Within HSE06 hybrid DFT, C on Al's site next to Ge on Al's site in α-Al2O3 in R-3c (remark: C_Al–Ge_Al(-3) has rearranged away from the named sites; the host may rearrange around C_Al–Ge_Al(-3); C_Al–Ge_Al(-4) can rearrange into a lower defect; C_Al–Ge_Al(-4) has rearranged away from the named sites; the host may rearrange around C_Al–Ge_Al(-4); C_Al–Ge_Al(-4) may not be converged) is found to have an ε(3-/4-) − E$_v$ of 6.59 eV and an E$_c$ − ε(3-/4-) of 1.51 eV.